## monoclinic RuSi (P2_1/c), on the lattice of CoSi
r2SCAN results
mean distance to the nearest neighbour: 2.260 Å
mean distance from the Ru site to its 13 nearest neighbours: 2.516 Å

## Ta3Mn2 (R-3m)
r2SCAN results
density of states within about 0.2 eV of the Fermi level: 0.489 states/eV per atom

## tetragonal TaNbPd2 (P4/mmm)
r2SCAN results
lattice constant a: 3.958 Å
lattice constant c: 4.104 Å
density: 12.57 g/cm³
mean distance to the nearest neighbour: 2.799 Å

## monoclinic TaWSe3S (Pm)
r2SCAN results
density of states within about 0.2 eV of the Fermi level: 0.463 states/eV per atom

## monoclinic YFeSi2 (C2/m)
PBEsol results
density of states within about 0.4 eV of the Fermi level: 0.669 states/eV per atom
highest zone-centre vibration of the computed cell: 401.8 cm⁻¹

## tetragonal MgNi2Al (P4/mmm), +0.75% uniaxial strain along [110]
MACE-MPA-0 (machine-learned potential) results
lowest optical phonon at the zone centre (negative if imaginary): 141.3 cm⁻¹

## monoclinic BiNbO4 (C2/c)
r2SCAN results
mean electron effective mass: 1.17 electron masses

## orthorhombic SrCaSb2O4Cl2 (Amm2)
PBEsol results
shear modulus (Hill average): 20.30 GPa
Young's modulus (Hill average): 54.14 GPa
Poisson's ratio (Hill average): 0.334
longitudinal speed of sound in a polycrystal: 4.134 km/s
transverse speed of sound in a polycrystal: 2.064 km/s

## orthorhombic NiPt3 (Pmmm)
EAM (force field) results
volume: 13.9 Å³ per atom

## orthorhombic Cu2CdPbS2Se2 (Fmm2)
r2SCAN results
volume: 23.7 Å³ per atom

## tetragonal NaCd2GaO4 (I-42m)
r²SCANh+SOC results
volume: 14.4 Å³ per atom

## MgCdZnTe2Se (C2)
AM05 results
hole mass (harmonic mean over directions): 0.270 m_e
energy of mixing from MgCdZnSe3 and MgCdZnTe3 in the Imm2 structure: 17.06 meV/atom

## monoclinic GaAlS3 (Cc), +1% uniaxial strain along [001]
r2SCAN results
theoretical smallest direct gap: 2.740 eV

## tetragonal CuZr3N4 (I4/mmm)
PBEsol results
elastic constant C33: 365.8 GPa
elastic constant C44: 115.6 GPa
Poisson's ratio (Hill average): 0.283
longitudinal speed of sound in a polycrystal: 7.542 km/s
transverse speed of sound in a polycrystal: 4.152 km/s
elastic Debye temperature: 610.7 K

## tetragonal YGaAl2N4 (P-42m)
LDA results
mean electron effective mass: 0.24 electron masses

## hexagonal YSi2 (P6/mmm), +1.6% uniaxial strain along [0001]
HSE06 results
lowest optical phonon at the zone centre (negative if imaginary): 95.75 cm⁻¹